Simulation summary

crystal	theory	remark	result
GaSb with Zn impurities at 10^20.17 cm⁻³, grown at 700 °C under conditions corresponding to 0.9 on a scale from anion-poor (0) to anion-rich (1)	VASP (PBEsol with hybrid band edges)	-	log10 of the hole concentration in cm⁻³ 20.17; log10 of the number of compensating elementary charges per cm³ 17.8; solute supersaturation Δμ -0.193 eV
WS2 with Nb impurities at 10^20.5 cm⁻³, grown at 1100 °C under conditions corresponding to 0.88 on a scale from anion-poor (0) to anion-rich (1)	VASP (PBEsol with hybrid band edges)	-	log10 of the hole concentration in cm⁻³ 20.50; acceptor ionization energy 0.186 eV; log10 concentration at the solubility limit (at./cm³) 20.56; solute supersaturation Δμ -0.0389 eV
GaSe–50% InSe solid solution with 10^17.55 cm⁻³ Zn doping, grown at 650 °C (anion share 1)	VASP (PBEsol)	-	log10 of the hole concentration in cm⁻³ 17.30; log10 of the number of compensating elementary charges per cm³ 16.84; solute supersaturation Δμ 0.0127 eV
beryllium-doped GaAs with a dopant concentration of 10^17 cm⁻³, annealed at 550 °C after growth at 650 °C, an anion share of 0.4 and a hydrogen partial pressure of 10^−1 bar	our DFT code (r2SCAN)	-	log10 of the hole concentration in cm⁻³ 16.98; solute supersaturation Δμ -1.13 eV
gallium-doped germanium grown at 800 °C with a dopant concentration of 10^18 cm⁻³	VASP (PBEsol with hybrid band edges)	-	log10 of the hole concentration in cm⁻³ 18.00; acceptor ionization energy 0.00817 eV; solute supersaturation Δμ -1.09 eV
BP with Be impurities at 10^19.6 cm⁻³, grown at 1100 °C under conditions corresponding to 0.5 on a scale from anion-poor (0) to anion-rich (1)	VASP (PBEsol with hybrid band edges)	-	log10 of the hole concentration in cm⁻³ 19.59; log10 concentration at the solubility limit (at./cm³) 18.90; solute supersaturation Δμ 0.394 eV
silicon containing 10^19.75 gallium atoms per cm³, grown in a 10^−1 bar hydrogen atmosphere at 1200 °C and then heat-treated at 300 °C	HSE (25% exact exchange in Si, 33% in Ge) defect energies with mass action	-	log10 of the hole concentration in cm⁻³ 19.75; solute supersaturation Δμ -0.175 eV
500 °C-annealed WS2 with a MoS2 content of 10% and niobium doping of 10^20.5 cm⁻³ (growth conditions: 800 °C, anion share 1, 10^−2 bar hydrogen)	our DFT code (r2SCAN)	hydrogen from H2 or its compound with the anion, whichever gives it the lower chemical potential	log10 of the hole concentration in cm⁻³ 20.50; acceptor ionization energy 0.109 eV; solute supersaturation Δμ 0.0265 eV
Si, doped with 10^20.4 cm⁻³ B, grown at 1100 °C	VASP (PBEsol)	-	log10 of the hole concentration in cm⁻³ 20.40; acceptor ionization energy 0.0263 eV; log10 of the number of compensating elementary charges per cm³ 13.15; solute supersaturation Δμ 0.133 eV
CuI with Li impurities at 10^15.1 cm⁻³, grown at 350 °C under conditions corresponding to 1 on a scale from anion-poor (0) to anion-rich (1)	VASP (PBEsol with hybrid band edges)	-	log10 of the hole concentration in cm⁻³ 19.48; log10 concentration at the solubility limit (at./cm³) 21.44; solute supersaturation Δμ -0.784 eV
germanium doped with 10^20 gallium atoms/cm³ and 10^18.8 antimony atoms/cm³ at a growth temperature of 900 °C	VASP (PBEsol with hybrid band edges)	-	log10 of the hole concentration in cm⁻³ 19.97; log10 concentration at the solubility limit (at./cm³) 20.67; solute supersaturation Δμ -0.357 eV
magnesium-doped GaAs with a dopant concentration of 10^17.35 cm⁻³, annealed at 550 °C after growth at 720 °C, an anion share of 0.4 and a hydrogen partial pressure of 10^−1 bar	HSE (33% exact exchange) defect energies in mass action	-	log10 of the hole concentration in cm⁻³ 17.31; solute supersaturation Δμ -0.416 eV